DFT results

Crystal & Symmetry & System & Method & Result \\
\hline
Si2Te3 & C2 & temperature: 600, bands: hse06, carriers: electrons, doping: 19 & phonons at Γ and the response to a field (r²SCAN+rVV10) & static permittivity, as AMSET was given it 9.2; polar phonon's effective energy 25 meV \\
ThMo6Se2S6 & R-3 & - & DFT-r2SCAN & bulk modulus 100 GPa \\
Pb2TiVO6 & Pmm2 & - & r²SCAN+U & net moment 0.0 μB per atom \\
(001)-oriented CaBe2Zn9 surface & I41/amd & - & DFT-r2SCAN & surface energy 1.3 J/m² \\
CrMn4Cu2Al5Si6 & R-3m & - & DFT-r2SCAN & theoretical band gap 0.0 eV \\
WSeS & P-6m2 & temperature: 300 & HSE06+D3 & lattice thermal conductivity in its best direction at 300 K by the Boltzmann equation in HSE06 115.60 W/(m K); mean lattice thermal conductivity with one isotope of each element at 300 K by the Boltzmann equation in HSE06 94.94 W/(m K); share of the heat-carrying phonons' scattering that is by four-phonon collisions at 300 K by the Boltzmann equation in HSE06 3.0 %; free path beyond which half of the heat is carried at 300 K by the Boltzmann equation in HSE06 275.1 nm; lattice thermal conductivity along a at 300 K by the Boltzmann equation in HSE06 115.60 W/(m K); lattice thermal conductivity along b at 300 K by the Boltzmann equation in HSE06 115.60 W/(m K) \\
LiAl2PN4 & Pmn21 & - & DFT-HSE06 & theoretical band gap 5.8 eV \\
In2SbTe4 & R-3m & - & optB86b-vdW & net moment 0.0 μB per atom \\
half-Heusler LiAlSi & - & - & DFT-HSE06 & theoretical least direct gap 2.29 eV \\
TiWO5 & P-1 & - & DFT-HSE06 & net moment 0.0 μB per atom \\
Hg2GaTe3I & P21 & temperature: 300 & r²SCAN+rVV10 & lattice thermal conductivity in its best direction at 300 K by the Boltzmann equation in r2SCAN 0.67 W/(m K); mean lattice thermal conductivity with one isotope of each element at 300 K by the Boltzmann equation in r2SCAN 0.55 W/(m K); share of the heat-carrying phonons' scattering that is by four-phonon collisions at 300 K by the Boltzmann equation in r2SCAN 20.0 %; free path beyond which half of the heat is carried at 300 K by the Boltzmann equation in r2SCAN 36.0 nm; lattice thermal conductivity along a at 300 K by the Boltzmann equation in r2SCAN 0.55 W/(m K); lattice thermal conductivity along b at 300 K by the Boltzmann equation in r2SCAN 0.47 W/(m K) \\
ZrSe2S & P21/m & - & DFT-HSE06 & theoretical least direct gap 1.39 eV; theoretical band gap with spin-orbit coupling 1.24 eV \\